Simulation summary

wurtzite GaN [P63mc], O on N's site next to a vacancy of Ga, in its lowest form at each charge / DD-r2SCAN (remark: the spin is unsure; not checked against measurements) / lowest eigenvalue of the elastic dipole tensor in charge state 0 (positive for lattice expansion): 1.7 eV / intermediate principal elastic dipole component, charge 0 (sign convention: positive = expansive): 1.8 eV / highest principal component of the elastic dipole tensor, P_max (charge state 0, positive for expansion of the host): 5.5 eV
reaction Pt(acac)2* + H* → Pt(acac)* + Hacac* on Si-terminated PtSi(011) (axes b < a < c), Hacac: acetylacetone (enol), acac: acetylacetonate / optB88-vdW//rev-vdW-DF2 (remark: the same calculation in rev-vdW-DF2 missed its lab check; a much lower path may exist; DFT didn't follow the whole path) / E_a relative to separately adsorbed reactants: 1.33 eV
clean TiN(100) surface, recoil ejection of N from the surface, kick 50° from the outward normal at a random open azimuth to the N atom, which has 5 N-Ti bonds to the surface and is outermost, 0.71 nm² cell at 0 K / RPBE on r2SCAN geometries (remark: not checked against measurements) / neutral N removal energy at frozen geometry: 7.87 eV
Cu substituting for Al at the Σ3 (112)[1-10] symmetric tilt grain boundary in CsCl-type RuAl, one solute atom per 0.87 nm² / RPBE (remark: not checked against measurements; a lower, rearranged form isn't counted) / Rice-Wang strengthening energy per solute atom (positive = strengthening, negative = embrittling), solute in its most stable site on either fracture surface: -0.24 eV